Calculated properties

formula, space group, system, method, remark, surface energy σ [J m-2]
CoFe2Ni, "I-4m2, #119", "(100) surface, 7.0 Å thick layer", MEAM (force field), -, 2.30
BiInO3, "Pnma, #62", "(100) surface, 9.1 Å thick layer", DFT-PBE, -, 0.64
Co3Si2, "P-6m2, #187", "(11-20) surface, 3.8 Å thick layer", DFT-PBEsol, -, 2.06
ordered In0.6Al0.2Ga0.2As, "Cm, #8", "(010) surface, 4.2 Å thick layer", PET-OMat-S+D3(BJ) (machine-learned potential), -, 0.62
HfO4Sn, "Cmmm, #65", "(010) surface, 10.4 Å thick layer", r2SCAN+rVV10, -, 1.69
AuLiSn2, "P-3m1, #164", "(10-10) surface, 11.3 Å thick layer", DFT-r2SCAN, doubtful: it includes the strain energy of another functional's geometry, 0.67
AgInLiPd, "F-43m, #216", "(110) surface, 6.8 Å thick layer", DFT-PBEsol, -, 1.08
BRbSe3, "P2_1/c, #14", "(010) surface, 6.1 Å thick layer", DFT-PBEsol, -, 0.12
CN4Zr5, "C2/m, #12", "(100) surface, 18.7 Å thick layer", PET-OMAD-S (machine-learned potential), -, 2.86
NaO2Y, "R-3m, #166", "(11-20) surface, 6.8 Å thick layer", DFT (LDA), doubtful: it includes the strain energy of another functional's geometry, 1.52
CoMnTiV, "P4mm, #99", "(110) surface, 4.1 Å thick layer", PET-OMat-S (machine-learned potential), -, 2.27
Ti2HfCN2, Imm2, "(010) surface, 4.3 Å film", DFT (LDA), doubtful: it includes the strain energy of another functional's geometry, 2.00